With PBE0-D3(BJ)//ωB97X-D3(BJ), we obtain for the gas-phase ion-pair formation e⁻ + ZrCl2(NEt2) → ZrCl2⁻ + NEt2⁺ (rearranged) + e⁻ (remark: not checked against measurements) a thermochemical threshold energy at 0 K of 7.90 eV.
Calculations on a vacancy of O next to a vacancy of Si in α-quartz SiO2 [P3221] (net spin 0 μB at charge 0 and 1 μB at charge -1, in a metastable form at charge -1) with HISS (remark: a lower electronic state was found; one vibration describes it poorly; such values missed their lab check) yield a Huang Rhys factor (charge 0, from the geometry of charge -1) of 93, an effective phonon energy (charge 0, along the 0/-1 configuration coordinate) of 43 meV, a Huang Rhys factor (charge -1, from the geometry of charge 0) of 320 and an effective phonon energy (charge -1, along the 0/-1 configuration coordinate) of 14 meV.